Simulation summary

Crystal, Case, Functional, Remark, d_N-C [Å], d_N-Zr [Å], z coordinate relative to the highest non-hydrogen atom of the slab without adsorbate [Å]
"hydroxylated α-cristobalite SiO₂(101) (single silanols, 4.9 OH/nm²)", "N atom (in a molecule with no bond to the surface; bonded to 2 C and Zr; one of 4 alike) of intact adsorbed Zr(NEtMe)4, surface coverage 0.61 nm⁻²", r2SCAN+rVV10, "at best metastable, as a reacted form is lower", 1.45, 2.06, 5.1